amorphous InGaZnO₄ (a-InGaZnO₄), O atom (of a hydroxyl; neighbours Ga at 1.96 Å (which has 4 O), Zn at 2.03 Å (4 O), Zn at 2.32 Å (4 O); H at 0.974 Å; 0.97 Å from the defect) at an O vacancy holding two H (charge +2; as one H on metal and a hydroxyl; the missing O was bonded to 1 Ga and 3 Zn; nearest metals Zn at 1.8 Å, Zn at 1.9 Å, Zn at 2.7 Å, Ga at 3.1 Å and In at 3.4 Å) by r2SCAN (remark: not checked against measurements; a learned potential made the glass; without the cell's charged background, about 0.2 eV higher per unit of positive charge; with the core hole its sign may differ) => initial-state O 1s core-level binding energy shift relative to the O average in the defect-free film 1.31 eV, initial-state O 1s core-level shift (CLS) from the same atom's binding energy in the pristine structure 1.14 eV